Simulation summary

Ca3Bi2Te6 (R-3m, #166) by G0W0 with spin-orbit coupling => computed band gap 0.70 eV
Mg8Sc15InO32 (R-3m, #166) by r²SCAN0 => computed band gap 7.04 eV
Pd2GaTe (Pmc21) by r2SCAN => computed band gap 0.00 eV
K2MgGeTe4 (I-42m, #121) by r²SCAN+rVV10 => computed band gap 0.92 eV